MoReS4 (molybdenum rhenium sulfide) [No. 12], nanosheet, 1-layer by PBE+D3(BJ) -> mean nearest-neighbour distance 2.389 angstrom, z_max − z_min of the atomic positions 3.310 angstrom, cell parameter a 3.097 angstrom, cell length b 5.488 angstrom
Cd3SeTe2 (010) surface [No. 44], 6.9 Å slab by DFT (PBE) -> mean nearest-neighbour distance 2.718 angstrom, slab thickness between the outermost nuclei 4.935 angstrom, minimum interatomic distance 2.654 angstrom
hcp Ir (10-10) surface [No. 194], 9.5 Å slab by DFT (PBE) -> mean nearest-neighbour distance 2.678 angstrom, slab thickness between the outermost nuclei 7.628 angstrom, minimum interatomic distance 2.661 angstrom
Ta-W-Mo compound TaWMo2 [No. 35], (010) face, 6.8 Å slab by DFT (PBE) -> mean nearest-neighbour distance 2.719 angstrom, slab thickness between the outermost nuclei 4.669 angstrom, minimum interatomic distance 2.676 angstrom